Calculated properties

r²SCAN+U predicts that Cs₃Co₄O₈ (P-4) has a density of 4.47 g/cm³ and an energy above competing phases of 48 meV/atom. r2SCAN predicts that KLi₂Bi (Fm-3m) has a density of 4.41 g/cm³, an energy above competing phases of 62 meV/atom and a cohesive energy of 2.12 eV/atom. r2SCAN predicts that Ra2ScNbO6 (I4/mmm) has a density of 7.84 g/cm³, an energy above competing phases of -72 meV/atom and a cohesive energy of 6.37 eV/atom. r2SCAN predicts that SrNiSn₂Sb (I4mm) has a density of 6.75 g/cm³, a cohesive energy of 3.58 eV/atom and a states at Fermi level of 0.20 per eV per atom. Experimentally, Y2MnS4 (Cmc21) has a density of 3.94 g/cm³ (MnY2S4 type). r²SCAN+rVV10 predicts that Y₂MnS₄ (Cmc2₁) has a density of 4.02 g/cm³, an energy above competing phases of 25 meV/atom and a cohesive energy of 5.52 eV/atom. PBE predicts that Mg2Pt (P-3m1) has a density of 7.86 g/cm³, an energy above competing phases of 116 meV/atom, a cohesive energy of 3.43 eV/atom and a states at Fermi level of 0.29 per eV per atom. r2SCAN gives YAlGe (Cmcm) a density of 5.15 g/cm³, an energy above competing phases of -33 meV/atom, a cohesive energy of 4.59 eV/atom and a states at Fermi level of 0.26 per eV per atom. r²SCAN+U gives MnTeO₄ (I4₁md) a density of 5.81 g/cm³, an energy above competing phases of 69 meV/atom and a states at Fermi level of 0.21 per eV per atom. r2SCAN predicts that Sr₄FeRuO₈ (P4/mmm) has a density of 5.62 g/cm³, an energy above competing phases of 27 meV/atom, a cohesive energy of 5.36 eV/atom and a states at Fermi level of 0.18 per eV per atom. r²SCAN+rVV10 gives Ca₄Ni₃C₁₈ (P-3m1) a density of 3.19 g/cm³, an energy above competing phases of 105 meV/atom, a cohesive energy of 6.55 eV/atom and a states at Fermi level of 0.31 per eV per atom. r2SCAN predicts that NaSr₂RhO₆ (P2₁) has a density of 4.84 g/cm³ and a cohesive energy of 4.50 eV/atom. PBE gives Na3CoH6 (P21/c) a density of 2.21 g/cm³, an energy above competing phases of -99 meV/atom and a cohesive energy of 2.40 eV/atom. PBE predicts that Na2LiSb (Cmcm) has a density of 2.67 g/cm³, an energy above competing phases of 62 meV/atom and a cohesive energy of 2.07 eV/atom. r²SCAN+rVV10 predicts that InNbI₆ (R-3) has a density of 5.57 g/cm³, an energy above competing phases of 96 meV/atom and a cohesive energy of 2.79 eV/atom. In experiments on CuSbS2 (chalcostibite, Pnma), the density is 5.011 g/cm³ (calculated from X-ray cell). PBE predicts that chalcostibite CuSbS₂ (no spin) has a density of 4.86 g/cm³ and a cohesive energy of 3.34 eV/atom. r2SCAN gives NaPt₄As₂ (Amm2) a density of 11.16 g/cm³, a cohesive energy of 4.59 eV/atom and a states at Fermi level of 0.31 per eV per atom. r2SCAN predicts that ScZrGe₃ (Pmmn) has a density of 6.32 g/cm³, an energy above competing phases of 44 meV/atom, a cohesive energy of 4.96 eV/atom and a states at Fermi level of 0.34 per eV per atom. PBE gives KAuSe₂ (P4/mbm) a density of 5.58 g/cm³, an energy above competing phases of -28 meV/atom and a cohesive energy of 2.89 eV/atom. r²SCAN+rVV10 predicts that YMg₃As₃ (R3m) has a density of 3.86 g/cm³, an energy above competing phases of 58 meV/atom and a cohesive energy of 3.73 eV/atom. r²SCAN+D4 gives IF₃ (Pnma) a density of 4.29 g/cm³ and an energy above competing phases of 122 meV/atom. r²SCAN+rVV10 gives Be2(BO3)Br (R3) a density of 2.65 g/cm³ and a cohesive energy of 5.92 eV/atom. r²SCAN+rVV10 predicts that Tl₃Hg₃ScO₃ (C2/m) has a density of 10.43 g/cm³ and a cohesive energy of 3.46 eV/atom. r2SCAN gives Zr₅Sb₄ (P6₃/mcm) a density of 7.82 g/cm³, an energy above competing phases of 23 meV/atom, a cohesive energy of 5.07 eV/atom and a states at Fermi level of 0.70 per eV per atom. r²SCAN+rVV10 gives GdBiBr₆ (R3) a density of 5.01 g/cm³, an energy above competing phases of 12 meV/atom and a cohesive energy of 3.42 eV/atom.